Simulation summary

DD-PBE0 on HSE06 geometries gives F on C's site next to Sc on Si's site in 4H-SiC (space group P63mc) (4H polytype, charge +1, spin 1/2, on the hexagonal site of C and the quasi-cubic site of Si, about Cs symmetry, nucleus: Si with 4 C at 1.87 to 1.90 Å, 2.89 Å from the atom with the most spin) a net spin on the atom (in its Voronoi cell) of 0.029 electrons.
PBEsol on HSE06 geometries predicts that the complex formed by substitutional Lu on the Hf site and substitutional Al on the Hf site in monoclinic HfO₂ (space group P2₁/c, #14) (charge -1, spin 1/2, about C1 symmetry, nucleus: Hf with 7 O at 2.02 to 2.30 Å, 2.14 Å from the atom with the most spin) (remark: this charge is never the stable one) has a net spin on the atom (in its Voronoi cell) of -0.011 electrons.